SnZnK₂Se₄ (I4̄2m, No. 121) by r²SCAN+rVV10 → average Bader volume per K atom 19.9 Å3, average Bader volume per Zn atom 14.7 Å3, average Bader volume per Sn atom 19.9 Å3, average Bader volume per Se atom 34.8 Å3
Cr₃Ba₈N₈ (C2/m, No. 12) by DFT-r2SCAN → energy above the convex hull 83 meV atom⁻¹, crystal binding energy relative to isolated atoms 4.27 eV atom⁻¹, density 5.23 g/cm3